Computed values

1. C54 TiSi2(010) surface (space group Fddd, orthorhombic), 6.1 Å film: PBEsol specific surface energy 2.15 J/m^2
2. ordered InAs0.5Sb0.5(11-20) surface (space group R3m, rhombohedral), 11.2 Å film: r2SCAN (remark: doubtful: it includes the strain energy of another functional's geometry) specific surface energy 0.45 J/m^2